Calculations on the NaCaClBr2 (100) surface (Cmcm) (film thickness 4.1 Å) with r2SCAN yield an E_vac − E_VBM of 7.13 eV.
Calculations on a neutral Cu interstitial in RbAuS2O8 (P-1) (36-atom cell) with EV93 yield a total spin magnetic moment of the cell of 0.993 Bohr magnetons and a highest spin moment of any atom of 0.542 Bohr magnetons.
Calculations on the Cd3HgS3Se (010) surface (Cm) (film thickness 6.3 Å) with vdW-DF2 yield an E_vac − E_VBM of 6.20 eV.
Calculations on Fe2P2O7 (iron(II) diphosphate) (P21/c) with r2SCAN yield a lattice parameter along the a axis of 4.508 Å, a b-axis lattice constant of 9.902 Å and a unit cell dimension c of 5.485 Å.